{"formula": "Cs2TlAlF6", "sg": "Fm-3m", "xc": "r²SCAN", "electronic dielectric constant": 2.48, "frequency of the lowest Γ-point optical mode [cm-1]": 62, "highest zone-centre phonon wavenumber with the longitudinal-optical (LO) correction [cm-1]": 615}
{"formula": "CaMgGe", "sg": "Pnma, no. 62", "xc": "r²SCAN", "V/N [Å^3/atom]": 23.1}
{"formula": "Na2Be3O4", "sg": "C2, no. 5", "xc": "r²SCAN", "theoretical density [g cm⁻³]": 2.79, "cohesion energy [eV atom⁻¹]": 5.20}
{"formula": "Ba3I5Cl", "sg": "Amm2, no. 38", "xc": "r2SCAN+rVV10", "theoretical density [g cm⁻³]": 5.11, "formation energy ΔEcp relative to the most competing phases [meV per atom]": 7, "cohesion energy [eV atom⁻¹]": 3.96}
{"formula": "NbP5O15", "sg": "P1, no. 1", "xc": "r²SCAN", "electronic dielectric constant": 2.82, "lowest optic-mode frequency ω_opt,min [cm-1]": 67, "highest zone-centre phonon wavenumber with the longitudinal-optical (LO) correction [cm-1]": 1387, "dielectric factor 1/ε∞ − 1/ε0 in the Fröhlich coupling": 0.227}
{"formula": "ZnBeGeO4", "sg": "Pnma, no. 62", "case": "temperature: 300", "xc": "Boltzmann equation in PET-MAD, on a structure that the potential relaxed and DFT didn't", "coherence fraction κC/κL at 300 K (MLIP, BTE) [%]": 5, "τ_4ph⁻¹/τ_tot⁻¹ for heat-carrying phonons at T = 300 K (machine-learned potential, Boltzmann equation) [%]": 6, "phonon MFP at 50% of cumulative κL at 300 K from the Boltzmann transport equation with an MLIP [nm]": 31.8}
{"formula": "Pb4GeS5", "sg": "P1", "xc": "HSE", "heat of formation [eV atom⁻¹]": -0.48}
{"formula": "CoIrH6", "sg": "R-3, no. 148", "case": "no spin", "xc": "r²SCAN", "V/N [Å^3/atom]": 6.3}